bare Si(100) slab with p(2×2) dimer buckling, N atom (bonded to 2 C and Sn; N-C 1.44 to 1.46 Å, N-Sn 2.06 Å; one of 2 alike) of intact adsorbed Sn(NMe2)4, adsorption density 0.85 nm⁻² / PBEsol ΔSCF on r2SCAN+rVV10 geometries (remark: not checked against measurements; at best metastable, as a reacted form is lower) / core-level N 1s binding-energy shift (relative to N bonded to 2 C and Sn in gaseous Sn(NMe2)4): -0.39 eV
hydroxyl-terminated α-Al2O3(0001) at a bridging OH coverage of 15.3 nm⁻², C atom (in C13H17HfO; bonded to 3 H and C; C-C 1.49 Å) of the adsorbed product of the step O-H* + Hf(MeCp)2Me(OMe) → O-Hf(MeCp)2(OMe)* + CH4, adsorption density 0.73 nm⁻² / HSE06 ΔSCF on r2SCAN+rVV10 geometries (remark: its lab check passed, but had no case like this; the product may have lower forms) / core-level C 1s binding energy (from the vacuum level of the adsorbate-free surface, calibrated to one measured line): 288.53 eV
α-quartz SiO2 in P3221, Bi on Si's site, in its lowest form at each charge / HSE06 hybrid DFT (remark: a doubtful state; not checked against measurements) / change in formation energy at a hydrostatic volume change of -1.5% (charge -1, Fermi level at the valence band top): 103 meV / change in formation energy at a hydrostatic volume change of +1.5% (charge -1, Fermi level at the valence band top): -100 meV / change in formation energy at -2% biaxial strain in the (001) plane (charge -1, Fermi level at the valence band top): 308 meV / change in formation energy at +2% biaxial strain in the (001) plane (charge -1, Fermi level at the valence band top): -282 meV / change in formation energy at -1% strain under uniaxial stress along [100] in the most favourable orientation (charge -1, Fermi level at the valence band top): 22 meV / change in formation energy at +1% strain under uniaxial stress along [100] in the most favourable orientation (charge -1, Fermi level at the valence band top): -110 meV
nickeline (NiAs) in P63/mmc, r2SCAN structure / DFT (PBEsol) (remark: the lattice has imaginary phonons at 295 K in one or more functionals) / product ρλ of resistivity and mean free path (constant mean free path, along a): 8.31 ×10⁻¹⁶ Ω m² / product ρλ of resistivity and mean free path (constant mean free path, along c): 7.72 ×10⁻¹⁶ Ω m² / product ρλ of resistivity and mean free path (constant mean free path, from the conductivity's mean over directions): 8.11 ×10⁻¹⁶ Ω m²